Calculated properties

Compound & Symmetry & Case & Functional & Mean atomic volume [Å3/atom] \\
\hline
Ga2S2Te & I41md & - & LDA & 24.3 \\
Zr3S5Te & P3m1 & -1.5% uniaxial strain along [11-20] & rVV10 & 24.2 \\
ScInN$_{2}$ & R-3m & at 8 GPa & LDA & 11.2 \\
Ti2VMoN2 & Imm2 & -1% uniaxial strain along [001] & optPBE-vdW & 12.1 \\
YCuTl5 & P4/mmm & - & HSEsol & 24.3 \\
CaPd$_{2}$AgZn$_{2}$ & P-3m1 & - & LDA & 16.8 \\
VTa2 & I4/mmm & - & vdW-DF3-opt1 & 16.2 \\
SrCa2O3 & P-3m1 & at 2 GPa & PET-OMat-S (machine-learned potential) & 15.0 \\